a-SiO2 (4.1 OH/nm²), reaction OH* + BuNH2 → C4H10N* + H2O (BuNH2 = butylamine), A = 1.45 nm², P = 10 Pa
functional: transition-state theory on optB88-vdW//r²SCAN+rVV10
remark: r2SCAN+rVV10 missed its lab check on sticking probabilities; a lower path may exist; one patch of a glass that a learned potential made; the slab has a lower form
Arrhenius activation energy of the reaction from the adsorbed state at 250 °C: 1.73 eV
decadic logarithm of the rate coefficient in s⁻¹ for reaction out of the adsorbed state at 250 °C: -4.2
log10 of the reverse rate constant in s⁻¹ at 250 °C: 9.2
log10 of the reaction probability at 250 °C: -8.6

a-Si3N4 with 4.3 NH2/nm² and 4.3 NH/nm², reaction N-H* + SiMe2(nBu)(NMe2) → N-SiMe2(nBu)* + HNMe2 (SiMe2(nBu)(NMe2) = butyl(dimethylamino)dimethylsilane), A = 2.33 nm², P = 10 Pa
functional: transition-state theory on ωB97M-V//r²SCAN+rVV10
remark: r2SCAN+rVV10 missed its lab check on sticking probabilities; its edge-sharing tetrahedra may be unusually reactive; one patch of a glass that a learned potential made; the slab has a lower form
Arrhenius activation energy of the reaction from the adsorbed state at 250 °C: 1.43 eV
decadic logarithm of the rate coefficient in s⁻¹ for reaction out of the adsorbed state at 250 °C: -2.5
log10 of the reverse rate constant in s⁻¹ at 250 °C: -3.8
log10 of the reaction probability at 250 °C: -13.5